First-principles data

crystal	symmetry	experiment	functional	result
K3ScMo3O12	Pca2_1	-	r2SCAN shifted to the HSE06 gap	n (E ∥ a, λ = 589 nm) 1.82; refractive index at 589 nm for light polarized along b 1.83; refractive index at 589 nm for light polarized along c 1.81
Rb2U3NbO12	C2/m	-	r2SCAN+U shifted to the HSE06 gap	refractive index n at 52° from [100] (λ = 589 nm) 2.04; refractive index at 589 nm for light polarized along b 2.05; refractive index at 589 nm at 19° to the c axis 2.06
C14H14N2O3	P-1	-	r2SCAN+rVV10 shifted to the HSE06 gap	refractive index nearly perpendicular to (100) at a wavelength of 589 nm 1.55; refractive index at 589 nm at 43° to the c axis 1.92; refractive index at 589 nm in a direction 46° from the b axis 2.30
Na2NiMn2O6	C2/m	-	r2SCAN+U shifted to the HSE06 gap	refractive index along c* at a wavelength of 589 nm 2.07; n (E ∥ a, λ = 589 nm) 2.39; refractive index at 589 nm for light polarized along b 2.40
CuCmO2	R-3m	-	r2SCAN shifted to the HSE06 gap	refractive index for 589 nm light polarised normal to the c axis 2.26; refractive index at 589 nm for light polarized along c 2.11
lindgrenite (Cu3Mo2O8(OH)2)	-	refractive index 2.002 (lindgrenite, at 589 nm)	r2SCAN shifted to the HSE06 gap	refractive index at 589 nm at 11° to the c axis 1.97; refractive index n at 29° from [100] (λ = 589 nm) 2.00; refractive index at 589 nm for light polarized along b 2.03
NaSc2PaO6	R3	-	r2SCAN shifted to the HSE06 gap	refractive index for 589 nm light polarised normal to the c axis 2.02; refractive index at 589 nm for light polarized along c 1.98
Cs3AlTi2O7	C2/c	-	r2SCAN shifted to the HSE06 gap	RI (589 nm, ⊥ bc plane) 1.72; refractive index at 589 nm for light polarized along b 1.73; refractive index at 589 nm for light polarized along c 1.79
LiMn2(P2O7)2	P1	-	r2SCAN+U shifted to the HSE06 gap	refractive index at 589 nm in a direction 44° from the b axis 1.62; refractive index at 589 nm at 40° to the c axis 2.00; refractive index at 589 nm in a direction 47° from the b axis 2.30
InTe (indium(II) telluride)	P6_3/mmc	-	r2SCAN+rVV10 shifted to the HSE06 gap	refractive index for 589 nm light polarised normal to the c axis 3.42; refractive index at 589 nm for light polarized along c 3.51
RbYZnSe3	Cmcm	-	r2SCAN+rVV10 shifted to the HSE06 gap	n (E ∥ a, λ = 589 nm) 2.47; refractive index at 589 nm for light polarized along b 2.32; refractive index at 589 nm for light polarized along c 2.48
TlNbF6	R-3	-	r2SCAN shifted to the HSE06 gap	refractive index for 589 nm light polarised normal to the c axis 1.62; refractive index at 589 nm for light polarized along c 1.63
TlNpBr4	C2/c	-	r2SCAN+rVV10 shifted to the HSE06 gap	refractive index at 589 nm at 14° to the c axis 1.95; refractive index n at 39° from [100] (λ = 589 nm) 2.05; refractive index at 589 nm for light polarized along b 2.08
TlYHgS3	Cmcm	-	r2SCAN+rVV10 shifted to the HSE06 gap	n (E ∥ a, λ = 589 nm) 2.74; refractive index at 589 nm for light polarized along b 2.90; refractive index at 589 nm for light polarized along c 3.05
Li2Ca3PuO6	C2/m	-	r2SCAN shifted to the HSE06 gap	refractive index at 589 nm for light polarized along b 1.84; refractive index n at 4° from [100] (λ = 589 nm) 1.86; principal refractive index at 589 nm (axis nearly normal to the ab plane) 1.91
Ba(H2PO2)2 (barium phosphinate)	Ccce	-	r2SCAN+rVV10 shifted to the HSE06 gap	n (E ∥ a, λ = 589 nm) 1.66; refractive index at 589 nm for light polarized along b 1.65; refractive index at 589 nm for light polarized along c 1.65
C14H8Se2	P21/c	-	r2SCAN+rVV10 shifted to the HSE06 gap	principal refractive index at 589 nm (axis nearly normal to the ab plane) 1.80; refractive index at 589 nm for light polarized along b 2.17; refractive index n at 9° from [100] (λ = 589 nm) 2.54
KCr(SeO4)2	C2/m	-	r2SCAN shifted to the HSE06 gap	n (E ∥ a, λ = 589 nm) 1.73; refractive index at 589 nm for light polarized along b 1.74; refractive index along c* at a wavelength of 589 nm 1.76
Mg2V3O8	C2/m	-	r2SCAN+U shifted to the HSE06 gap	refractive index n at 4° from [100] (λ = 589 nm) 2.10; refractive index at 589 nm for light polarized along b 2.28; principal refractive index at 589 nm (axis nearly normal to the ab plane) 2.54
Ag2B2Se3S	C2	-	r2SCAN shifted to the HSE06 gap	n (E ∥ a, λ = 589 nm) 2.82; refractive index at 589 nm for light polarized along b 3.00; refractive index along c* at a wavelength of 589 nm 3.03
CsRb2Np3O12	R-3m	-	r2SCAN shifted to the HSE06 gap	refractive index for 589 nm light polarised normal to the c axis 2.21; refractive index at 589 nm for light polarized along c 2.00
CsNdZnTe3	Cmcm	-	r2SCAN+rVV10 shifted to the HSE06 gap	n (E ∥ a, λ = 589 nm) 3.09; refractive index at 589 nm for light polarized along b 2.66; refractive index at 589 nm for light polarized along c 2.93
Na2TlFeO4	P2/m	-	r2SCAN+U shifted to the HSE06 gap	refractive index along c* at a wavelength of 589 nm 2.01; refractive index at 589 nm for light polarized along b 2.22; n (E ∥ a, λ = 589 nm) 2.25
Pb2RuO5	I4mm	-	r2SCAN+rVV10 shifted to the HSE06 gap	refractive index for 589 nm light polarised normal to the c axis 2.67; refractive index at 589 nm for light polarized along c 2.51